Simulation summary

Task: estimate the WC result for tetragonal Rh<sub>4</sub>W [I4/m].
Answer: average volume per atom 14 Å³/atom

Q: What does r²SCANh give for trigonal Ag<sub>2</sub>CaTe<sub>2</sub> [P-3m1]?
A: The calculated energy band gap is 2.0 eV.

Task: estimate the HSE12s result for rhombohedral Zn<sub>2</sub>IrSr [R3m] ((0001) plane strained biaxially by -4.5%, remaining dimensions unchanged).
Answer: calculated energy band gap 0.0 eV

Task: estimate the HSE result for monoclinic Ca<sub>6</sub>Se<sub>3</sub>O<sub>2</sub> [C2/m] ((001)-plane biaxial strain: +1%).
Answer: calculated energy band gap 0.7 eV